Si(100)-(2×1), with one H on each dimer atom, band of the antisymmetric C-H stretch of CH3 bonded to C (the lower in wavenumber of 2 such; 4 modes per cell) at the reacting site after the step Si-H* + Ir(acac)3 → Si-Ir(acac)2* + Hacac, 1.2 nm² cell by r2SCAN+rVV10 (remark: the product may have lower forms) → harmonic vibrational frequency (intensity-weighted average) 3090 cm-1, Morse-estimated fundamental ν_01 2962 cm-1, harmonic frequency with H replaced by D 2284 cm-1
α-cristobalite SiO2(101) with 4.9 single silanols per nm², band of the rock of CH3 bonded to N (the highest in wavenumber of 3 such; 3 modes per cell) at the reacting site after the step O-H* + Mo(NMe2)4 → O-Mo(NMe2)3* + HNMe2, 1.6 nm² cell by r2SCAN+rVV10 (remark: such values missed their lab check in r2SCAN+rVV10; the product may have lower forms) → harmonic vibrational frequency (intensity-weighted average) 1256 cm-1
amorphous Si3N4 with 4.3 NH2 and 4.3 NH per nm², band of the wag of NH2 bonded to Si (the higher in wavenumber of 2 such; one mode per cell) at the reacting site after the step N-H* + SiMe3(NMe2) → N-SiMe3* + HNMe2, 1.2 nm² cell by rev-vdW-DF2 (remark: such values missed their lab check in r2SCAN+rVV10; one small patch, and a learned potential made the glass; the product may have lower forms) → harmonic frequency 728 cm-1
pristine Mo(110), band of the antisymmetric deformation of CH3 bonded to three Mo (mixed with the umbrella of CH3 bonded to three Mo; the lower in wavenumber of 2 such; one mode per cell) at the reacting site after the step Pt(MeCp)Me3 → Pt(MeCp)Me2* + Me*, 1.1 nm² cell by rev-vdW-DF2 (remark: such values missed their lab check in r2SCAN+rVV10; other bonds also changed, which the equation doesn't show; the product may have lower forms) → harmonic frequency 1190 cm-1
a-InGaZnO4 with 6.9 surface OH sites per nm², band of the C-N stretch of NH bonded to C and Si (mixed with the rock of CH3 bonded to C; Si-N stretch of NH bonded to C and Si; one mode per cell) at the reacting site before the step O-SiH2(NHtBu)* + H2O → O-SiH2(OH)* + tBuNH2 (earlier: SiH2(NHtBu)2 binds at O-H and loses NHtBu as tBuNH2), 1.2 nm² cell by PBEsol (remark: such values missed their lab check in r2SCAN+rVV10; one small patch, and a learned potential made the glass) → harmonic frequency 979 cm-1
hydroxylated monoclinic HfO2(-111), with 2.3 terminal OH and 2.3 bridging OH per nm², band of the bend of CH bonded to two C and Hf (mixed with the C-C stretch of CH bonded to two C and Hf; the highest in wavenumber of 6 such; 4 modes per cell) at the reacting site after the step O-H* + HfCp2Cl2 → O-Hf(C5H5)2Cl* + HCl, 1.3 nm² cell by rev-vdW-DF2 (remark: such values missed their lab check in r2SCAN+rVV10; the product may have lower forms) → harmonic vibrational frequency (intensity-weighted average) 1433 cm-1
pristine Ru(0001), band of the antisymmetric N-C stretch of CH3 bonded to N (mixed with the rock of CH3 bonded to N; one mode per cell) at the reacting site before the step NMe2* + H* → HNMe2 (earlier: HNMe2 dissociates at a bond to H), 1.0 nm² cell by r2SCAN+rVV10 (remark: such values missed their lab check in r2SCAN+rVV10) → harmonic frequency 1135 cm-1
GaN, point defect Na_Ga, charge -2, C3v symmetry, local vibrational mode: the highest of 7, mostly of atoms other than the defect's Na, 2-fold degenerate by r2SCAN (remark: may lie within the host's longitudinal optical band) → harmonic vibrational frequency 784 cm-1
4H-SiC in P63mc, B on Si's site next to Be on Si's site, 4H polytype, charge -1, C1 symmetry, local vibrational mode: the highest of 3, mainly a stretch of C-B by RPBE at r2SCAN's lattice (remark: may lie within the host's longitudinal optical band) → harmonic vibrational frequency 957 cm-1
BN in F-43m, C on N's site next to a vacancy of N, charge +2, Cs symmetry, local vibrational mode: the only one, mainly a stretch of B-C by HSE06 at r2SCAN's lattice (remark: may lie within the host's longitudinal optical band) → harmonic vibrational frequency 1400 cm-1
bare α-Al2O3(0001) slab, band of the C-H stretch of CH3 bonded to N (the lower in wavenumber of 2 such; 4 modes per cell) at the reacting site after the step SiMe2(NMe2)2 → SiMe2(NMe2)* + NMe2*, 1.4 nm² cell by rev-vdW-DF2 (remark: such values missed their lab check in r2SCAN+rVV10; other bonds also changed, which the equation doesn't show; the product may have lower forms) → harmonic vibrational frequency (intensity-weighted average) 2796 cm-1
AlN, V_N-H_i, charge -1, C1 but nearly Cs symmetry, local vibrational mode: the 2nd highest of 3 by PBEsol at r2SCAN's lattice → harmonic vibrational frequency 1284 cm-1
cubic Y2O3 in Ia-3, N on O's site next to a vacancy of Y, charge +1, C1 symmetry, local vibrational mode: the 3rd highest of 3 found about its light atoms by RPBE at r2SCAN's lattice (remark: its lab check passed, but had no case like this; the defect has a further local mode, which wasn't calculated; may lie within the host's longitudinal optical band) → harmonic vibrational frequency 619 cm-1